Calculations on the reaction O-H* + BCl3 → O-BCl2* + HCl (first ligand exchange) on a-SiO2 with 4.1 OH/nm² (lateral cell area of 1.45 nm²) with ωB97M-V//r2SCAN+rVV10 (remark: r2SCAN+rVV10 missed its lab check on barriers; one patch of a glass that a learned potential made) yield a ΔE‡ (from the adsorbed state) of 0.37 eV, an apparent barrier referenced to separated reactants of -0.43 eV, an activation energy of the reverse reaction starting from an intermediate of 0.42 eV and an Ea,overall incl. desorption (largest energy increase from any state to a later one) of 0.37 eV.
Calculations on dissociation of adsorbed SiH2Cl2 into adsorbed SiHCl2 and an adsorbed H atom on Ni-terminated δ-Ni2Si(100) (axes b < a < c) with r2SCAN+rVV10//rev-vdW-DF2 (remark: the same calculation in rev-vdW-DF2 missed its lab check; it probably has a faster way to split) yield an energy barrier for the surface reaction from the adsorbed initial state of 0.08 eV and a saddle-point energy with respect to the gaseous reactant of -2.08 eV.
With r2SCAN+rVV10, we obtain for HBr-dosed m-ZrO2(-111), initially clean, at an uptake of 10.5 HBr nm⁻² (A = 1.33 nm² per surface cell) (remark: a rebuilt layer, which a real surface needn't reach; from a provisional projection) an average O-Zr back-bond ICOHP before surface modification (bonds that stay intact, surface O that receives 1 added H) of -4.38 eV and a back-bond strength as mean ICOHP after modification, intact O–Zr bonds of surface O bonded to 1 added H of -4.32 eV.
With r2SCAN + Landauer transport, we obtain for the CsCl-type NiAl(110) / about 10 Å of melt-quenched Ti2ON / CsCl-type NiAl(110) junction (the lowest in energy of 3 small samples, listed from the bottom up, close-packed rows parallel) (remark: this method missed its lab check on sharp joins of pure metals; a learned potential made the glass) a specific resistance for spin-up electrons of 8.84 fΩ m² and a spin-down specific resistance of 8.61 fΩ m².
Calculations on a C vacancy near the interface of SiO2 on 4H-SiC(11-20) (0.8 Å into the 4H-SiC from interface 2, at a site bonded to 1 O + 3 Si) with HSE (remark: one site in one model; not converged with the cell's size; a charge may be bound only by the small cell; an unsure charge correction; this method missed its lab check) yield a U_eff = E(q+1) + E(q−1) − 2E(q) at q = -3 of 2.25 eV.
Calculations on bond scission in adsorbed SiCl2 yielding SiCl* + Cl* on the Ni/Si termination of NiSi(010) (Miller indices for b < a < c) with harmonic transition-state theory on rev-vdW-DF2 (remark: this method missed its lab check on barriers; the surface itself rearranges) yield a base-10 logarithm of the forward reaction rate constant in s⁻¹ at 200 °C of 8.3, a base-10 logarithm of the forward reaction rate constant in s⁻¹ at 300 °C of 9.1, a base-10 logarithm of the forward reaction rate constant in s⁻¹ at 400 °C of 9.6, a log10 of the reverse rate constant in s⁻¹ at 300 °C, per site at unit coverages of 5.6 and a reactive sticking coefficient at 300 °C (log10) of 0.0.
With rev-vdW-DF2, we obtain for the NO* adlayer on HfSi(210) (Si termination, b < c < a) (lateral cell area: 1.07 nm²) (remark: at best metastable in rev-vdW-DF2) a Φ at 7.5 adsorbates per nm² of 6.30 eV and a mean Bader partial charge summed over each adsorbate, at 7.5 adsorbates per square nanometer of -1.83 e.
With GGA-PBEsol, we obtain for interstitial B at the Σ5 (310)[001] symmetric tilt grain boundary in CsCl-type RhAl (one solute atom per 0.84 nm²) (remark: not checked against measurements) a change in Griffith work of interfacial separation per solute atom (Rice-Wang, negative if embrittling), solute at the energetically preferred site on either fracture surface of -0.11 eV.
Calculations on gaseous SnHF (name: fluorohydridotin) with r2SCAN-D4//ωB97X-D3(BJ) (remark: not checked against measurements) yield a vertical IE of 9.37 eV, an adiabatic IE of 9.22 eV, a vertical electron affinity of 1.18 eV, an adiabatic electron affinity of 1.28 eV and a negative-ion vertical detachment energy of 1.32 eV.
With transition-state theory on optB88-vdW//r2SCAN+rVV10, we obtain for the reaction Mo(NMe2)4 → C8H23MoN4* + H* (by C-H scission, on the surface's metal atoms; Mo(NMe2)4 = tetrakis(dimethylamido)molybdenum) at a full inhibitor layer of bis(dimethylamino)dimethylsilane (bound by SiMe2(NMe2)2 → SiC4H12N* + C2H6N*; 1.1 per nm²) on bare TiN(100) (1.78 nm² cell, gas at 10 Pa) (remark: not checked against measurements; assumes that the H is carried off; its electronic state is in doubt; other bonds change too; with estimated vibrations) a log10 of the site-normalised net rate (s⁻¹) at 150 °C, parallel reactions not considered of -16.8, a log10 of the site-normalised net rate (s⁻¹) at 250 °C, parallel reactions not considered of -14.9 and a log10 of the site-normalised net rate (s⁻¹) at 350 °C, parallel reactions not considered of -13.5.
Calculations on the reaction Ru(C6H6)(chd) → C12H13Ru* + H* (by C-H scission; Ru(C6H6)(chd) = (benzene)(1,3-cyclohexadiene)ruthenium) on W(110) (clean surface) (surface cell area 1.13 nm², p = 10 Pa) with transition-state theory on r2SCAN+rVV10 (remark: this method missed its lab check on sticking probabilities) yield a log10(k_rev/s⁻¹) at 250 °C of -3.4 and a log10 of the reactive uptake coefficient at 250 °C of 0.0.
With r2SCAN+rVV10//rev-vdW-DF2, we obtain for the elementary step C2H2* + * → CHC* + H* on Ni(111) (remark: not checked against measurements) a reaction energy for separately adsorbed reactants and products of 0.29 eV.